Simulation summary

formula & case & theory & remark & result \\
\hline
exchange reaction NiCl$_{2}$(g) + SiH$_{2}$Cl$_{2}$(g) → NiHCl(g) + SiHCl$_{3}$(g) & - & ωB97X-D3(BJ) (ωB97X-V for some structures) & - & transition-state entropy at 298 K and 1 bar (relative to the separated reactants, triplet path, step 1 of 2) -154.6 J/(mol K); zero-point contribution to the transition-state enthalpy (relative to the separated reactants, triplet path, step 1 of 2) 4.1 kJ/mol \\
Zn–(Me-amd) bond cleavage in Zn(Me-amd)* on Co(0001), giving Zn* + Me-amd* & Me-amd: N,N'-dimethylacetamidinate & optB88-vdW//rev-vdW-DF2 & this method puts whole depositions too far uphill & reaction energy (each species adsorbed separately) -0.42 eV \\